{"formula": "CuHgInTe3", "sg": "P21", "xc": "Boltzmann equation in r2SCAN", "off-diagonal share of the lattice thermal conductivity at 300 K from r2SCAN Boltzmann transport [%]": 10.01, "average frequency-normalised phonon broadening at 300 K at the r2SCAN level [%]": 3.8, "average κ_L at 300 K (BTE, r2SCAN) [W/mK]": 1.18}
{"formula": "CuGe2SbTe4", "sg": "R3m", "xc": "r²SCAN", "volume per atom [Å³/atom]": 27.6}
{"formula": "Sr₃PbS₄", "sg": "Pm3̄m", "xc": "r2SCAN+rVV10", "conduction-band effective mass [mₑ]": 0.24}
{"formula": "DySBr", "sg": "Pmmn", "xc": "r2SCAN+rVV10", "volume per atom [Å³/atom]": 28.9}